Within DLPNO-CCSD(T)/CBS//B3LYP-D4 plus ωB97M-V/SMD solvation with no outer waters, [Zr(OH)2(H2O)6]²⁺ + C2H6O2 = [Zr(C2H5O2)(OH)(H2O)5]²⁺ + 2 H2O (aqueous) (ligand, in any protonation state: ethylene glycol) (remark: not checked against measurements, and ωB97M-V/SMD's mean absolute error on binding constants is 9.3 log units) is found to have a log10(K_eq) at T = 25 °C of 2.1.

Within r²SCAN, N on P's site next to Si on In's site in zinc-blende InP in F-43m (charge +1, C3v symmetry, local vibrational mode: the 6th highest of 6, 2-fold degenerate, in a phonon gap) (remark: its lab check passed, but had no case like this) is found to have a harmonic vibrational frequency of 209 cm^-1, a wavenumber ν̃ in the harmonic approximation (Si-30 replacing Si-28 on the defect's Si site) of 207 cm^-1 and a harmonic wavenumber after ¹⁴N → ¹⁵N isotopic substitution at the defect N atom of 209 cm^-1.

the aqueous reaction H3PO4 + Si(OH)3(OSi(OH)(OSi(OH)3)2) → Si(OH)(OSi(OH)3)2(OP(O)(OH)2) + Si(OH)4 (undissociated solutes at 1 mol L⁻¹ in pure water, no explicit solvent molecules) was studied in ωB97M-V/C-PCM//B3LYP-D4 (remark: checked against only a few measurements), where its Gibbs free energy change for the reaction at 25 °C equals 2.7 kJ/mol.

Tb-doped polar orthorhombic ZrO2 (Pca2₁) with Tb on 12.5% of cation sites and charge-compensating vacancies on 3.12% of O sites (unstressed, disorder represented by a single Zr28Tb4O62 quasirandom cell) was studied in HSE (remark: not checked against measurements; a more distorted form of the stress-free polar phase is lower), where its Hill bulk modulus, B_H equals 200 GPa and its shear modulus G (VRH) equals 90 GPa.